First-principles data

At the r²SCAN+rVV10 level, K₂BaNb₂O₇ (I4/mmm) shows a contribution of {001} to the surface area of the equilibrium crystal shape (ECS) of 58.3 %.